DFT results

SiO₂ (nitrided) on SiC (4H polytype, polar planes), added C atom (bonded to 4 C at 1.63 to 1.69 Å; 5.8 Å into the 4H-SiC from the interface at the Si face (0001) of 4H-SiC) at C on Si's site (charge 0; 5.8 Å into the 4H-SiC from the interface at the Si face (0001) of 4H-SiC) in a stack / HSE06 (remark: one small model of the interface) / ground-state C partial charge from intrinsic atomic orbitals 0.09 e